Simulation summary

In<sub>3</sub>Mg<sub>5</sub>Sr<sub>2</sub> [Ibam] by r2SCAN -> field gradient Vzz (Sr) 2.44 ×10²¹ V/m², field gradient's asymmetry (Sr) 0.15, quadrupole coupling size (Sr) 18.0 MHz, highest NQR line (Sr) 2.99 MHz
C12H8Eu2N4O14 [C2/c] by r2SCAN+rVV10 -> magnetisation 0.31 T
Cd<sub>2</sub>O<sub>4</sub>Pt [Pbam] by r2SCAN -> mean Bader charge (Cd) 1.30 e, mean Bader charge (Pt) 1.59 e, mean Bader charge (O) -1.04 e
CeCuSe<sub>3</sub>Tl [Cmcm] by r2SCAN+rVV10 -> hole mass (along a) 1.2 m_e, hole mass (along b) 1.8 m_e, hole mass (along c) 5.2 m_e
CaIr<sub>2</sub>Si<sub>2</sub> [I4/mmm] by r2SCAN -> wavelength (dip in reflectance) 420 nm, reflectance (dip in reflectance) 30 %
AgInAs2O7 [C2/c] by HSE06 -> computed band gap 2.84 eV
CrO<sub>12</sub>Y<sub>6</sub> [R-3] by r2SCAN -> volume 13.1 Å³ per atom
C10H18P2Pb [C2/c] by r2SCAN+rVV10 -> hole mass (along c) 0.56 m_e, hole mass (along b) 1.9 m_e
Cu<sub>6</sub>GeS<sub>8</sub>Ti [F-43m] by r2SCAN -> mean Bader charge (Cu) 0.61 e, mean Bader charge (Ti) 1.77 e, mean Bader charge (Ge) 1.33 e, mean Bader charge (S) -0.84 e
LaNbO4 [Cmc21] by r2SCAN -> density 5.98 g/cm³ [experiment: LaNbO4 (monoclinic, C2/c): density = 5.906 g/cm³ (powder, X-ray density, XRD unit cell)]
Co<sub>7</sub>La<sub>12</sub>Sc [R-3] by r2SCAN -> field gradient Vzz (Sc) 3.77 ×10²¹ V/m², field gradient's asymmetry (Sc) 0.00, quadrupole coupling size (Sc) 20.1 MHz, highest NQR line (Sc) 4.30 MHz
Ag<sub>3</sub>Au<sub>2</sub>Sr<sub>2</sub> [C2/m] by r2SCAN -> electrons per atom (filled shells, Ag 4d) 9.9, band centre from the Fermi level (filled shells, Ag 4d) -4.76 eV, electrons per atom (filled shells, Au 5d) 9.8, band centre from the Fermi level (filled shells, Au 5d) -4.53 eV
C<sub>18</sub>H<sub>12</sub>N<sub>2</sub>NiS<sub>2</sub> [P2<sub>1</sub>/c] by r2SCAN+rVV10 -> field gradient Vzz (N) -6.34 ×10²¹ V/m², field gradient's asymmetry (N) 0.09, quadrupole coupling size (N) 3.13 MHz, highest NQR line (N) 2.42 MHz, field gradient Vzz (Ni) 5.84 ×10²¹ V/m², field gradient's asymmetry (Ni) 0.20
L21 Pd<sub>2</sub>SnZr by r2SCAN -> plasma frequency 4.26 eV, rms Fermi velocity 5.69 ×10⁵ m/s, resistivity times mean free path 15.7 ×10⁻¹⁶ Ω m²
IrMgRhV [F-43m] by r2SCAN -> electrons per atom (filled shells, V 3d) 3.8, band centre from the Fermi level (filled shells, V 3d) -2.68 eV, electrons per atom (filled shells, Rh 4d) 8.5, band centre from the Fermi level (filled shells, Rh 4d) -3.27 eV, electrons per atom (filled shells, Ir 5d) 8.2, band centre from the Fermi level (filled shells, Ir 5d) -3.55 eV
BaIn3 [P63/mmc] by r2SCAN -> electrons per atom (filled shells, Ba 5p) 5.9, band centre from the Fermi level (filled shells, Ba 5p) -13.70 eV, electrons per atom (filled shells, In 5s) 1.3, band centre from the Fermi level (filled shells, In 5s) -4.71 eV, electrons per atom (filled shells, In 5p) 2.1, band centre from the Fermi level (filled shells, In 5p) -2.32 eV